Calculated properties

| crystal | system | theory | remark | net s spin on the atom (in its PAW sphere) [electrons] | net p spin on the atom (in its PAW sphere) [electrons] | net d spin on the atom (in its PAW sphere) [electrons] |
|---|---|---|---|---|---|---|
| InGaZnO₄ in the amorphous state | In atom (neighbours O at 2.09, 2.17, 2.19, 2.20, 2.33 and 2.60 Å; nearest metal Ga at 3.13 Å; 4.62 Å from the defect) at an O vacancy (charge +1; the missing O was bonded to 1 In, 1 Ga and 2 Zn; nearest metals Ga at 1.8 Å, Zn at 2.1 Å, Zn at 2.1 Å, In at 2.7 Å and In at 3.2 Å) | HSE06 on r2SCAN geometries | a learned potential made the glass; this form is never the stable one in HSE06 | 0.001 | 0.001 | 0.000 |